Computed values

Mn3Si (trimanganese silicide) (Pm-3m) by PET-OMat-S (machine-learned potential) -> isotropic shear modulus μ (Hill approximation) 68.29 GPa, VRH Young's modulus 168.6 GPa, elastic stiffness coefficient c11 138.8 GPa, elastic stiffness coefficient c12 89.50 GPa, elastic stiffness coefficient c44 131.0 GPa, VRH Poisson's ratio 0.235
Cu2ScGaO4 (P-3m1) by DFT-PBEsol -> isotropic shear modulus μ (Hill approximation) 50.12 GPa, VRH Young's modulus 135.6 GPa, elastic stiffness coefficient c44 22.88 GPa, polycrystalline shear wave velocity 3.052 km s⁻¹, θD from elastic constants 448.9 K
A7 antimony by DFT-PBEsol -> isotropic shear modulus μ (Hill approximation) 29.29 GPa, VRH Young's modulus 72.07 GPa, VRH Poisson's ratio 0.231, polycrystalline longitudinal elastic wave velocity vl 3.514 km s⁻¹, polycrystalline shear wave velocity 2.080 km s⁻¹, θD from elastic constants 221.1 K; vs measured: shear modulus 20.6 GPa, Young's modulus 77.9 GPa (as-cast), Poisson's ratio 0.33 (rhombohedral, polycrystal, derived from measured elastic moduli), longitudinal speed of sound 3140 m/s (α-As type), transverse speed of sound 1800 m/s (295 K), Debye temperature 211 K (rhombohedral, 0 K)
CdHgSSe (P3m1) by DFT-PBE -> isotropic shear modulus μ (Hill approximation) 14.80 GPa, VRH Young's modulus 40.21 GPa, elastic stiffness coefficient c11 68.42 GPa, elastic stiffness coefficient c12 40.27 GPa, elastic stiffness coefficient c13 32.62 GPa, elastic stiffness coefficient c33 78.58 GPa